Crystal  Space group  System  Functional  Remark  Result
In-Ga-Zn oxide (amorphous, 1:3:2 metal atomic ratio)  -  O atom (bonded to 2 Ga and 1 Zn; 2.57 Å from the defect) at an O vacancy holding one H (charge +1; as H on metal; the missing O was bonded to 3 Ga; nearest metals Ga at 1.7 Å, Ga at 1.9 Å, Ga at 2.0 Å, Zn at 3.5 Å and Zn at 3.5 Å)  r2SCAN meta-GGA  not checked against measurements; a learned potential made the glass; without the cell's charged background, about 0.2 eV higher per unit of positive charge; with the core hole its sign may differ  O 1s XPS binding energy shift (initial-state approximation) referenced to the mean of all O sites in the defect-free film 0.22 eV; O 1s binding energy shift without final-state effects, relative to the same atom in the absence of the defect 0.02 eV
hexagonal wurtzite ZnO containing magnesium on 25% of cation sites, arranged as whole columns along [0001]  -  stress-free, Zn36Mg12O48 cell  r2SCAN+rVV10  not checked against measurements  static dielectric constant perpendicular to c at fixed strain 7.58; ε_∥(0) for E ∥ c at fixed strain 8.46
wz-AlN with a cation-site In concentration of 33.3%  -  (0001) film at 0% biaxial strain, one quasi-random Al32In16N48 cell, uniform polarization reversal through the layered hexagonal structure  r2SCAN+rVV10  -  volume per cation at the transition state 22.41 Å³; (c/a)_TS 1.519; calculated energy band gap (at the transition state) 2.27 eV
oxygen vacancy with incorporated hydrogen near the interface between amorphous Al₂O₃ and the amorphous InGaZn₄O₇ beneath it  -  1.9 Å into the amorphous Al2O3 from interface 1  HISS  one site in one model; a lower structure may be missing; the passivant doesn't stay bonded at the defect; not checked against measurements  binding energy of H relative to a free H atom (positive if bound), Fermi level at the VBM of amorphous InGaZn₄O₇ 5.51 eV; E_bind of H (isolated-atom reference, positive = stable against loss of the atom), E_F at mid-gap of amorphous InGaZn₄O₇ 3.81 eV; binding energy with respect to atomic H (positive = exothermic binding) at E_F = E_C of amorphous InGaZn₄O₇ 2.11 eV
zirconium disilicide  Cmcm  C interstitial (Cᵢ)  DFT (PBEsol)  not checked against measurements  E_f − E_f,min for C sites, Zr-rich limit bounded by zero native defect formation energy 1.70 eV; E_f − E_f,min for C sites, Si-rich limit bounded by zero native defect formation energy 1.08 eV; defect formation energy relative to the lowest-energy C site, with chemical potentials halfway between their extremes 0.79 eV
the aqueous cleavage of the Ge-H bond of Ge(SiH3)2(OH)-H (a cluster model of SiGe) by HF2⁻  -  3 further explicit waters, etchant at 1 mol/L, an alternative to the lowest path found, associative path  ωB97M-V/SMD//B3LYP-D4  this method missed its lab check; rough, as a constrained structure stands in for a saddle; ωB97M-V's barriers for Ge and SiGe are far above those from measured etch rates  effective activation Gibbs energy at 25 °C (maximum rise above the lowest preceding minimum, reactants included) 111.5 kJ/mol
a stack of amorphous Ta2O5 between TiN(001) electrodes with 5.2 more O per nm²  -  interface 1  DFT (PBEsol)  one small model of the interface; the same calculation in HSE06 failed its lab check  SBH for electrons at the metal/oxide contact 0.96 eV
1L MoSSe (S-Mo-Se, S side down) on 1L MoSe₂ in the AbA BcB configuration  -  sites lettered from the bottom, anions in capitals, strained to a common lattice  DFT-LDA  not checked against measurements  interlayer distance between facing atomic planes 2.904 Å; Δφ (electrostatic potential in vacuum, above minus below) 490.5 mV; interlayer shear mode of rigid layers 23.4 1/cm; wavenumber of the rigid-layer breathing mode 33.4 1/cm